DFT results

Crystal & Space group & Theory & Result \\
\hline
IrPd$_{3}$Ga$_{4}$ & R3, No. 146 & DFT-r2SCAN & second-order elastic constant C$_{15}$ -0.2 GPa \\
Sr$_{2}$IrGa$_{2}$ & C2/m, No. 12 & DFT-r2SCAN & second-order elastic constant C$_{46}$ 5.3 GPa \\
Ca$_{2}$Pd$_{6}$Sb & C2/m, No. 12 & DFT-r2SCAN & second-order elastic constant C$_{44}$ 17.2 GPa; second-order elastic constant C$_{55}$ 40.5 GPa; second-order elastic constant C$_{66}$ 36.4 GPa; second-order elastic constant C$_{15}$ 2.3 GPa; second-order elastic constant C$_{25}$ -3.2 GPa; second-order elastic constant C$_{35}$ 5.0 GPa \\
Cu$_{2}$GeS$_{3}$ & Cmc2$_{1}$, No. 36 & DFT-r2SCAN & second-order elastic constant C$_{11}$ 138 GPa; second-order elastic constant C$_{12}$ 59.7 GPa; second-order elastic constant C$_{13}$ 44.6 GPa; second-order elastic constant C$_{22}$ 134 GPa; second-order elastic constant C$_{23}$ 45.4 GPa; second-order elastic constant C$_{33}$ 162 GPa \\
Zn2P2S6 & P-1 & r2SCAN+rVV10 & second-order elastic constant C$_{24}$ 1.0 GPa; second-order elastic constant C$_{25}$ 1.7 GPa; second-order elastic constant C$_{26}$ -2.3 GPa; second-order elastic constant C$_{34}$ 1.3 GPa; second-order elastic constant C$_{35}$ 1.9 GPa; second-order elastic constant C$_{36}$ 2.5 GPa \\
Y$_{4}$Rh$_{7}$Ga$_{6}$ & Im$\bar{3}$m, No. 229 & DFT-r2SCAN & second-order elastic constant C$_{11}$ 183 GPa; second-order elastic constant C$_{12}$ 101 GPa; second-order elastic constant C$_{44}$ 69.2 GPa \\
Ca$_{5}$Au$_{2}$Ge & I4/mcm, No. 140 & DFT-r2SCAN & second-order elastic constant C$_{11}$ 72.2 GPa; second-order elastic constant C$_{12}$ 28.0 GPa; second-order elastic constant C$_{13}$ 32.8 GPa; second-order elastic constant C$_{33}$ 45.8 GPa; second-order elastic constant C$_{44}$ 23.2 GPa; second-order elastic constant C$_{66}$ 26.3 GPa \\
La$_{5}$B$_{2}$N$_{6}$ & C2/m, No. 12 & DFT-r2SCAN & second-order elastic constant C$_{46}$ 1.6 GPa \\
LaOS & Cmce & DFT-r2SCAN & second-order elastic constant C$_{11}$ 141 GPa; second-order elastic constant C$_{12}$ 57.4 GPa; second-order elastic constant C$_{13}$ 57.3 GPa; second-order elastic constant C$_{22}$ 169 GPa; second-order elastic constant C$_{23}$ 66.6 GPa; second-order elastic constant C$_{33}$ 170 GPa \\
ZnNiTe & R3m & r2SCAN+rVV10 & second-order elastic constant C$_{11}$ 131 GPa; second-order elastic constant C$_{12}$ 64.7 GPa; second-order elastic constant C$_{13}$ 11.1 GPa; second-order elastic constant C$_{33}$ 51.6 GPa; second-order elastic constant C$_{44}$ 9.1 GPa; second-order elastic constant C$_{14}$ 2.0 GPa \\
BaAsS$_{2}$ & P2$_{1}$/c, No. 14 & r2SCAN+rVV10 & second-order elastic constant C$_{44}$ 19.2 GPa; second-order elastic constant C$_{55}$ 15.4 GPa; second-order elastic constant C$_{66}$ 16.5 GPa; second-order elastic constant C$_{15}$ 7.2 GPa; second-order elastic constant C$_{25}$ 0.3 GPa; second-order elastic constant C$_{35}$ -5.0 GPa \\
Ca$_{2}$YCu$_{2}$ & P4/mbm, No. 127 & DFT-r2SCAN & second-order elastic constant C$_{11}$ 71.3 GPa; second-order elastic constant C$_{12}$ 31.9 GPa; second-order elastic constant C$_{13}$ 34.1 GPa; second-order elastic constant C$_{33}$ 57.5 GPa; second-order elastic constant C$_{44}$ 26.5 GPa; second-order elastic constant C$_{66}$ 20.3 GPa \\